DFT results

Compound  Symmetry  Theory  Magnetization M [μB per atom]
BaMnO2Cl  Cmcm  r2SCAN+U  0.00
SrV10O15  Cmce  r2SCAN+U  0.00
trigonal V₃OI₇  No. 156  r2SCAN+U+rVV10  0.55
NbV3(PO4)6  P1  r2SCAN+U  0.06
rhombohedral Ba₄ScIr₃O₁₂  No. 166  DFT-r2SCAN  0.00
cubic Sr₃InN  No. 221  r2SCAN+rVV10  0.00
trigonal LiUI₆  No. 162  r2SCAN+rVV10  0.00
tetragonal CrNb₂O₆  No. 136  r2SCAN+U  0.00
rhombohedral SrMnF₆  No. 148  r2SCAN+U  0.38
NbNi9Ga2  P4/mmm  DFT-r2SCAN  0.07
Rb2CuCl2F2  Immm  DFT-r2SCAN  0.00
tetragonal Cr₄Mn  No. 87  DFT-r2SCAN  0.00
orthorhombic Ba₃ReO₅Cl₂  No. 63  DFT-r2SCAN  0.00
monoclinic CsAgFeCl₆  No. 5  r2SCAN+U+rVV10  0.00
triclinic AgMn(IO₃)₄  No. 2  r2SCAN+rVV10  0.00
rhombohedral CsPuSeS  No. 160  r2SCAN+rVV10  1.25
monoclinic Ta₂Fe₃Pt₄  No. 12  DFT-r2SCAN  0.93
Sc2Ni17C3  R-3m  DFT-r2SCAN  0.00
orthorhombic Eu₄Ge₄O₁₁  No. 35  DFT-r2SCAN  1.40
orthorhombic TiRuSn  No. 62  DFT-r2SCAN  0.14
monoclinic Na₃Mg₂RhO₆  No. 12  DFT-r2SCAN  0.00
tetragonal ZrTiNi₂Ge₄  No. 99  DFT-r2SCAN  0.15
Li3Ni2Co2O8  P-1  r2SCAN+U  0.07
monoclinic LiCr(CO₃)(SO₄)  No. 4  r2SCAN+U  0.00
NbNiRuZn  F-43m  DFT-r2SCAN  0.18
triclinic Cr₂Ti₃Sb(PO₄)₆  No. 1  r2SCAN+U  0.19
ScZrVNi3  R3m  DFT-r2SCAN  0.25
VMnRuGa  F-43m  DFT-r2SCAN  0.00
orthorhombic Co₅Pt  No. 65  DFT-r2SCAN  1.65
CeFe2Al10  Cmcm  DFT-r2SCAN  0.00
hexagonal ruthenium trioxide (RuO₃)  No. 182  DFT-r2SCAN  0.00
monoclinic manganese phosphorus triselenide (MnPSe₃)  No. 12  r2SCAN+rVV10  0.00